formula	symmetry	case	expt.	method	remark	result
CoCd4	Ibam, no. 72	-	-	DFT-PBEsol	doubtful	N(E) within ~0.2 eV of E_F 0.541 states/eV per atom; maximum spin magnetic moment on a single atom 1.200 Bohr magnetons
TlAg2RbSe2	C2/m, no. 12	-	-	mBEEF	doubtful: it includes the strain energy of another functional's geometry	ΔE_f -0.5 eV atom⁻¹
wurtz-kesterite ZnCu2SiS4	-	-	ZnCu2SiS4 (wurtz-stannite, Pmn21): smallest direct gap = 3.32 eV (300 K)	GW (G0W0 from r2SCAN)	-	calculated lowest direct bandgap 2.656 eV
Ag3Cd2AsO6	C2/m	+3.6% shear strain between [010] and [100]	-	vdW-DF2	doubtful: the gap is so narrow that the bands may be crossed or inverted	calculated band gap 0.1 eV
InCs2I5	P4/mmm, no. 123	-	-	DFT-PBEsol	without LO-TO splitting	maximum zone-center phonon frequency (no LO-TO splitting) 149 cm^-1
ZnRu4Cr3	R-3m, no. 166	-	-	PET-OMat-S (machine-learned potential)	-	VRH shear modulus G 81.29 GPa; Hill-averaged Young's modulus 217.2 GPa; C11 369.1 GPa; C12 161.7 GPa; C13 141.3 GPa; C33 363.3 GPa
Mo4WNb2	Fmm2, no. 42	-	-	PET-OMAD-S (machine-learned potential)	without LO-TO splitting	maximum zone-center phonon frequency (no LO-TO splitting) 247 cm^-1
Al3Ga5Se7S	P3m1, no. 156	under 2 GPa pressure	-	DSH	-	calculated band gap 1.8 eV
MgIn5O8	F-43m	-	-	MACE-MPA-0 (machine-learned potential)	-	ΔE_f -1.8 eV atom⁻¹
γ-Ge3N4	Fd-3m	-	-	DFT-r2SCAN	-	calculated band gap 2.7 eV
Ni4PdCoPt2Si4	Amm2, no. 38	under biaxial strain of +1% in the (001) plane	-	DFT-HSE06	-	calculated band gap 0.0 eV
VLiC2O6	R-3, no. 148	-	-	DFT-PBEsol	-	N(E) within ~0.2 eV of E_F 0.524 states/eV per atom; spin polarization near the Fermi level 100 %; VRH shear modulus G 43.44 GPa; Hill-averaged Young's modulus 109.5 GPa; C11 190.4 GPa; C12 50.36 GPa